Q: What does r²SCAN+rVV10 give for Cd30SiSe32 in P-43m?
A: The volume is 28.2 Å³ per atom.